r²SCAN run on La2ScPt3Sn4 [P-4m2] finished: plasma frequency = 3.38 eV, rms Fermi velocity = 5.14 ×10⁵ m/s, resistivity times mean free path = 23.6 ×10⁻¹⁶ Ω m², lowest plasma frequency = 1.61 eV, highest plasma frequency = 3.98 eV, resistivity times mean free path along best axis = 17.4 ×10⁻¹⁶ Ω m²
r²SCAN run on Cr2GeS4 [Fd-3m] finished: plasma frequency = 1.88 eV, rms Fermi velocity = 2.68 ×10⁵ m/s, resistivity times mean free path = 38.4 ×10⁻¹⁶ Ω m², spin polarisation of current = 100 %
r²SCAN run on La₃Pd₄Si₂ [C2/m] finished: plasma frequency = 2.86 eV, rms Fermi velocity = 2.92 ×10⁵ m/s, resistivity times mean free path = 19.5 ×10⁻¹⁶ Ω m², lowest plasma frequency = 2.16 eV, highest plasma frequency = 3.25 eV, resistivity times mean free path along best axis = 14.7 ×10⁻¹⁶ Ω m²
r2SCAN+rVV10 run on La2YZnTe5 [Cmc21] finished: plasma frequency = 2.03 eV, rms Fermi velocity = 4.50 ×10⁵ m/s, resistivity times mean free path = 56.5 ×10⁻¹⁶ Ω m², lowest plasma frequency = 0.90 eV, highest plasma frequency = 2.77 eV, resistivity times mean free path along best axis = 31.8 ×10⁻¹⁶ Ω m²